r²SCAN+U, Reuss's bound at 300 K gives MnZrO3 (space group R3c) a r2SCAN+U Reuss bulk modulus BR at 300 K of 169.1 GPa.
PBE0 gives TcSc₂₃Y₈O₄₈ (space group P2) (remark: the magnetic order is undecided) a net magnetic moment μ of 0.0 Bohr magnetons per atom.
r²SCAN gives Fe2Al3Si (space group Fd-3m) a net magnetic moment μ of 0.0 Bohr magnetons per atom.
r²SCAN with the RPA's correction predicts that the Vac_Pd (q = 0) defect in AgPd₂Na (space group I4/mmm) has a RPA-corrected palladium vacancy formation energy of 0.85 eV.